Computed values

## amorphous phase of In-Ga-Zn-O with 1:3:6 cation stoichiometry, O atom (of a hydroxyl; neighbours Zn at 2.01 Å (which has 4 O), Zn at 2.01 Å (4 O), Ga at 2.03 Å (5 O); H at 0.997 Å; 1.0 Å from the defect) at interstitial H (charge +1; as a hydroxyl; nearest metals Zn at 2.3 Å, Zn at 2.4 Å, Ga at 2.5 Å, Zn at 2.6 Å and Ga at 2.7 Å), spectrum broadened by 1 eV, photon energies calibrated using the experimental ZnO peak
r2SCAN with a full core hole results
remark: such values missed their lab check; a learned potential made the glass
oxygen K-edge XAS onset (0.25 Mb cross-section threshold): 533.90 eV
O K-edge XAS centroid (528–548 eV): 539.87 eV
photon energy of the 1st of 2 absorption maxima at the oxygen K edge: 536.9 eV
photon energy of O K-edge absorption peak 2 of 2: 539.4 eV

## α-cristobalite SiO2(101) with 4.9 single silanols per nm², reaction OH* + NH3 → NH2* + H2O (surface group's replacement), 1.63 nm² cell
r2SCAN+rVV10 results
remark: not checked against measurements; a higher saddle may lie on the way
intrinsic activation energy (adsorbed state to transition state): 1.70 eV
TS energy relative to isolated reactants: 0.97 eV
transition-state energy relative to the adsorbed products: 1.26 eV